formula & symmetry & functional & result \\
\hline
TiFeCoGe & F-43m & r2SCAN meta-GGA & average atomic basin volume of titanium from Bader analysis 9.1 Å^3; average atomic basin volume of iron from Bader analysis 12.4 Å^3; average atomic basin volume of cobalt from Bader analysis 12.6 Å^3; average atomic basin volume of germanium from Bader analysis 14.7 Å^3 \\
Nb2FeAu & P4/mmm & r2SCAN meta-GGA & DOS at the Fermi level 0.82 per eV per atom \\
ZrNi2B2 & Cmc21 & r2SCAN meta-GGA & unscreened plasma frequency 3.47 eV; √⟨v_F²⟩ 2.84 ×10⁵ m/s; λ × ρ_0 12.6 ×10⁻¹⁶ Ω m²; plasma frequency along the direction where it is lowest 3.20 eV; ω_p,max 3.76 eV; ρλ product along the best axis 11.2 ×10⁻¹⁶ Ω m² \\
LaCu4Au8 & I4/mmm & r2SCAN meta-GGA & modulus of the copper nuclear quadrupole coupling e²Qq/h 15.7 MHz; highest Cu NQR frequency 8.26 MHz \\
Sc3Ag & Immm & r2SCAN meta-GGA & elastic constant C11 113 GPa; elastic constant C12 47.6 GPa; elastic constant C13 55.6 GPa; elastic constant C22 117 GPa; elastic constant C23 17.8 GPa; elastic constant C33 127 GPa \\
Zr2CoPdCu2In2 & P-4m2 & r2SCAN meta-GGA & EFG tensor eigenvalue V_zz for Zr 0.37 ×10²¹ V/m²; asymmetry parameter η of the Zr EFG tensor 0.91; modulus of the zirconium nuclear quadrupole coupling e²Qq/h 1.58 MHz; highest Zr NQR frequency 0.424 MHz; EFG tensor eigenvalue V_zz for Co 0.27 ×10²¹ V/m²; asymmetry parameter η of the Co EFG tensor 0.49 \\
YRh2Sn & I4/mmm & r2SCAN meta-GGA & incompressibility 149 GPa \\
Fe2Pd5Au2 & C2/m & r2SCAN meta-GGA & shear modulus of elasticity 49.4 GPa; elastic modulus 135 GPa; Poisson coefficient 0.37; ρ 12.7 g/cm3; bulk modulus −V(∂P/∂V) 171 GPa; A^U 1.4 \\
MgNbOsAl & F-43m & r2SCAN meta-GGA & m_e* (DOS) 0.68 m_0; effective density of states in the conduction band at 300 K 1.4e+19 per cm³; energy difference between the first and second conduction bands 1.31 eV; effective mass (holes) 0.53 m_0; effective hole mass for density of states calculations 2.5 m_0; valence band effective density of states N_v at 300 K 9.8e+19 per cm³ \\
La2Pt6Sn & C2/m & r2SCAN meta-GGA & average net Bader charge per La atom 1.66 e; average net Bader charge per Pt atom -0.68 e; average net Bader charge per Sn atom 0.77 e \\
KIrS2 & R-3m & r2SCAN meta-GGA & energy separation between the two highest valence bands 0.64 eV \\
Cs2LiGdAt6 & Fm-3m & r2SCAN+rVV10 & magnetic moment per atom 0.0 Bohr magnetons per atom \\